Calculated properties

Within PBEsol, Mg5ZnS2Se2Te2 (P1, #1) is found to have an electron band mass of 0.19 m_e. C3S (P-43m, #215) was studied in r2SCAN+D4, where its electron band mass equals 0.46 m_e. CsVOCl4 (C2, #5) was studied in mBEEF (remark: doubtful), where its electron band mass equals 4.34 m_e. Within r2SCAN+D4, Li6PO5I (F-43m, #216) is found to have an electron band mass of 0.52 m_e. La2YScO6 (lanthanum yttrium scandium oxide) (P-6m2, #187) was studied in HSE06, where its electron band mass equals 0.52 m_e. Within r2SCAN+D3(BJ)-ATM, Sr5CdO6 (strontium cadmium oxide) (C2/m, #12) is found to have an electron band mass of 0.38 m_e. Rb2Mg2PAs (P4mm, #99) was studied in PBEsol, where its electron band mass equals 0.15 m_e. Pt3TeO2Se3 (Cm, #8) was studied in PBEsol (remark: doubtful: the gap is so narrow that the bands may be inverted), where its electron band mass equals 0.56 m_e. CuGa4AlTe8 (copper gallium aluminum telluride) (P-42m, #111) was studied in r2SCAN (remark: doubtful), where its electron band mass equals 0.23 m_e. Within HSEsol, CuHg2GaTe2S2 (C2, #5) is found to have an electron band mass of 0.08 m_e. CaMg2H6 (calcium magnesium hydride) (P4/mmm, #123) was studied in vdW-DF-C09, where its electron band mass equals 0.55 m_e. Within LDA, MgCdSi2P4 (I-4) is found to have an electron band mass of 0.41 m_e. Within LDA (VWN), SrBe2PAs (I4mm, #107) is found to have an electron band mass of 0.61 m_e. KLaSn2O6 (C2/m) was studied in r2SCAN, where its electron band mass equals 0.47 m_e. Within PBEsol, Cd6Te5Se (Cm, #8) is found to have an electron band mass of 0.05 m_e. Within LDA, BeHgZn2S4 (beryllium mercury zinc sulfide) (R3m, #160) is found to have an electron band mass of 0.15 m_e. Within PBEsol, CaGe4O9 (C2, #5) is found to have an electron band mass of 0.35 m_e. TaNbAs2O10 (Amm2, #38) was studied in HISS (remark: doubtful), where its electron band mass equals 2.23 m_e. Within r2SCAN, Cu2ZnSnO4 (C2/m) is found to have an electron band mass of 0.48 m_e. Within r2SCAN, Cd5ZnTe2S2Se2 (Cm, #8) is found to have an electron band mass of 0.11 m_e. Within rVV10, SnB2O3F2 (P31m, #157) is found to have an electron band mass of 1.08 m_e. ZrSb2O6F2 (P-3m1, #164) was studied in AK13, where its electron band mass equals 0.70 m_e. Na2LiAsSe4 (I-4, #82) was studied in rMGGAC, where its electron band mass equals 0.68 m_e. Zr3S5Te (P31m, #157) was studied in HSE06, where its electron band mass equals 0.63 m_e. RbGeP (R3m, #160) was studied in r2SCAN, where its electron band mass equals 0.35 m_e. Li2BaSrSb2 (lithium barium strontium antimonide) (P-4m2, #115) was studied in PBEsol, where its electron band mass equals 1.11 m_e. Rb2HgSe2 (rubidium mercury selenide) (I4/mmm, #139) was studied in LDA, where its electron band mass equals 0.36 m_e. NaCaScF6 (P3) was studied in r2SCAN (remark: doubtful), where its electron band mass equals 5.34 m_e. Bi2STeCl2 (P3m1, #156) was studied in rVV10, where its electron band mass equals 0.71 m_e. Within r2SCAN, rubidium hexafluorozirconate (Fm-3m, #225) (remark: doubtful: two programs disagree under PBEsol) is found to have an electron band mass of 7.57 m_e. Within r2SCAN, Sr6STeSe4 (C2/m) (remark: doubtful) is found to have an electron band mass of 0.39 m_e. Within PBEsol+SOC, NaPbIrH6 (sodium lead iridium hydride) (P3m1, #156) is found to have an electron band mass of 0.76 m_e.